crystal, symmetry, system, method, result
AuBe, P213, "gallium dopant on a gold site, substituted fraction x = 1/16", DFT-PBE, density of states N(E) averaged over approximately E_F ± 0.4 eV 0.153 states/eV per atom
LaYAl4, F-43m, "zirconium dopant on a lanthanum site, substituted fraction x = 1/4", SCAN, density of states N(E) averaged over approximately E_F ± 0.4 eV 0.496 states/eV per atom
A15 Zr3Au, Pm-3n, -, DFT-r2SCAN, density of states N(E) averaged over approximately E_F ± 0.4 eV 0.889 states/eV per atom
TaS2, -, nanosheet, RPBE, density of states N(E) averaged over approximately E_F ± 0.4 eV 0.440 states/eV per atom
CuCrTiS4, Imma, -, DFT-r2SCAN, density of states N(E) averaged over approximately E_F ± 0.4 eV 0.155 states/eV per atom; spin polarization near the Fermi level 20.61 %; largest single-site spin moment (m_max) 2.976 μB
Si2CGe, P3m1, -, RPBE, density of states N(E) averaged over approximately E_F ± 0.4 eV 0.228 states/eV per atom
TiMoTe4, P-6m2, "Sb substituting for Te (next to 3 Mo), 6.25% Sb", vdW-DF-C09, density of states N(E) averaged over approximately E_F ± 0.4 eV 0.525 states/eV per atom
Pt6SiGe2, P-6, -, rSCAN, density of states N(E) averaged over approximately E_F ± 0.4 eV 0.199 states/eV per atom